DFT results

r2SCAN+rVV10 run on C2H7N4NaO2 in Pnma finished: abs(C_Q) for O = 8.42 MHz, highest nuclear quadrupole resonance frequency of oxygen = 2.29 MHz
r2SCAN+U shifted to the HSE06 gap run on Mn3Fe3Te2O16 in P1 finished: long-wavelength limit of the optical refractive index n_∞ = 2.20, ε_inf = 4.85, index of refraction n for 589 nm light = 2.33, birefringence in the long-wavelength limit = 0.124, birefringence at a wavelength of 589 nm = 0.170, lowest photon energy with direct absorption coefficient α_dir ≥ 1 μm⁻¹ = 2.55 eV